breakdown of surface-bound CCCHCC to adsorbed CHCC and C2 fragments on (010)-oriented ScSi (Sc/Si surface termination, unit cell edges c < a < b)
functional: r²SCAN+rVV10//rev-vdW-DF2
remark: the same calculation in rev-vdW-DF2 missed its lab check
forward barrier Ea,fwd, referenced to the adsorbed reactant: 1.15 eV

alpha-quartz silicon(IV) oxide (space group P3221, no. 154), Zn_Si, net magnetization 1 μB (q = -1), 0 μB (q = -2)
functional: HISS
remark: such values missed their lab check
free-to-bound emission linewidth at 0 K (electron capture in charge state -1): 0.68 eV